FePtPdNi (space group I-4m2), (100) surface, 5.7 Å film by GGA-PBEsol → density of states within about 0.2 eV of the Fermi level 1.110 states/eV per atom, largest spin moment on one atom 3.281 μB
Pt2Pd4In (space group C2/m), (110) surface, 10.7 Å film by r²SCAN → density of states within about 0.2 eV of the Fermi level 1.100 states/eV per atom
Pd6SnSb2 (space group P-62m) by r2SCAN+SOC → density of states within about 0.2 eV of the Fermi level 0.363 states/eV per atom
(10-10)-oriented TaMoAs<sub>2</sub> surface (space group #164), 8.6 Å film by HISS+SOC → density of states within about 0.2 eV of the Fermi level 0.472 states/eV per atom
(110)-oriented CuGaGe surface (space group #216), 6.1 Å film by r2SCAN+SOC → density of states within about 0.2 eV of the Fermi level 0.496 states/eV per atom
Hf<sub>2</sub>CuGa (space group #225) by LDA → density of states within about 0.2 eV of the Fermi level 0.345 states/eV per atom, mean Fermi velocity 3.272 10⁵ m/s
MnNi4Ge, (100) film, about 11 Å thick (on the ordered crystal's own axes), with Pd for the outermost Ni by GGA-PBEsol → density of states within about 0.2 eV of the Fermi level 0.772 states/eV per atom, spin polarisation near the Fermi level 0.21 %, largest spin moment on one atom 3.264 μB
Mg<sub>2</sub>AuAg (space group #225) by WC → density of states within about 0.2 eV of the Fermi level 0.272 states/eV per atom, mean Fermi velocity 12.69 10⁵ m/s